DFT results

hydroxylated α-cristobalite SiO2(101) (single silanols, 4.9 OH/nm²), N atom (in C11H24N3Zr; bonded to H, 2 C and Zr; donating an H bond to O) of reacted ZrCp(NMe2)3 (turned into C11H24N3Zr (with H from the slab, on O)), adsorbed at a surface density of 0.61 × 10¹⁴ per cm²; PBEsol ΔSCF on r2SCAN+rVV10 geometries (remark: its lab check passed, but had no case like this; other products may be lower); nitrogen 1s ionisation energy referred to the adsorbate-free surface's vacuum level after calibration against a single measured line: 405.39 eV
amorphous Si3N4 with 4.3 NH2 and 4.3 NH per nm², surface N atom (bonded to 3 Si, and to Hf of the adsorbate; 1.5 Å below the adsorbate-free surface's top heavy atom) beside intact adsorbed Hf(OMe)4, coverage 0.86 per nm²; HSE06 ΔSCF on r2SCAN+rVV10 geometries (remark: its lab check passed, but had no case like this; one small patch, and a learned potential made the glass; the surface is metastable, as it has a lower form); nitrogen 1s ionisation energy referred to the adsorbate-free surface's vacuum level after calibration against a single measured line: 401.74 eV; N 1s binding energy shift relative to the substrate peak: 0.67 eV